Calculated properties

Crystal & Space group & Case & Functional & Remark & Result \\
\hline
indium phosphide (InP) & - & interstitial Ta atom (Ta$_\text{i}$) & HSE06 & a lower state may be missing; a charge may not be stable; this method missed its lab check on levels & zero-phonon line (ZPL) for electron capture at q = +3 0.78 eV \\
diamond cubic Si & Fd-3m & vacancy of Si next to interstitial H, charge 0, Cs symmetry & r2SCAN & - & defect bond length d_H-Si from a single-k-point calculation in the 64-site supercell 1.491 angstrom; total magnetic moment (spin contribution) 1 μB \\